[r²SCAN] CeHf2N4 (Cmcm): density of states at the Fermi level with spin-orbit coupling = 0.013 per eV per atom
[r²SCAN] orthorhombic NbCoRhPt intermetallic (Pmmm): density of states at the Fermi level with spin-orbit coupling = 0.31 per eV per atom, cohesive energy including spin-orbit coupling = 5.84 eV/atom
[r2SCAN+rVV10] Sr4BiAs2 (I-42d): density of states at the Fermi level with spin-orbit coupling = 0.60 per eV per atom
[r²SCAN] tetragonal TaFe₂Ni₉ intermetallic (P4/mmm): density of states at the Fermi level with spin-orbit coupling = 0.49 per eV per atom, cohesive energy including spin-orbit coupling = 4.99 eV/atom
[r²SCAN] TaRh4Al5 (P4/mmm): density of states at the Fermi level with spin-orbit coupling = 0.27 per eV per atom, cohesive energy including spin-orbit coupling = 5.63 eV/atom
[r²SCAN] tetragonal MnPd₂Pt intermetallic (P4/mmm): density of states at the Fermi level with spin-orbit coupling = 0.89 per eV per atom
[r²SCAN] orthorhombic CeNi₂Sn intermetallic (Pmma): density of states at the Fermi level with spin-orbit coupling = 1.36 per eV per atom
[r2SCAN+rVV10] Y6Bi5Sb (C2/m): density of states at the Fermi level with spin-orbit coupling = 0.15 per eV per atom
[r2SCAN+rVV10] SrHfSb2 (R-3m): density of states at the Fermi level with spin-orbit coupling = 0.18 per eV per atom
[r²SCAN] Ni2Rh4IrPt2 (C2/m): density of states at the Fermi level with spin-orbit coupling = 1.15 per eV per atom, cohesive energy including spin-orbit coupling = 5.21 eV/atom
[r²SCAN] hexagonal Y₄AuC₂Bi (P-6m2): density of states at the Fermi level with spin-orbit coupling = 0.38 per eV per atom
[r²SCAN] LaY2Ag4Sn4 (Immm): density of states at the Fermi level with spin-orbit coupling = 0.22 per eV per atom
[r2SCAN+rVV10] BaSnBi2 (Cmcm): density of states at the Fermi level with spin-orbit coupling = 0.46 per eV per atom
[r2SCAN+rVV10] orthorhombic copper indium uranium telluride CuInUTe₃ (Cmcm): density of states at the Fermi level with spin-orbit coupling = 0.39 per eV per atom
[r²SCAN] hexagonal Sr₂Mg₁₂Sn₇ intermetallic (P-6): density of states at the Fermi level with spin-orbit coupling = 0.17 per eV per atom
[r²SCAN] tetragonal La₂PtIn₈ intermetallic (P4/mmm): density of states at the Fermi level with spin-orbit coupling = 0.37 per eV per atom